ordered BiSe1.75S0.25 in Cm, No. 8, under uniaxial strain of -2.4% in the [010] direction
functional: r²SCAN+D3(BJ)
CBM effective mass: 0.24 mₑ

C2H6N10S2 in P-1, No. 2, -0.5% equibiaxial strain in (001)
functional: HSE06+D3
longest C–X distance (X = first-shell neighbor): 1.445 angstrom
strain along the (001) plane normal: 0.232 %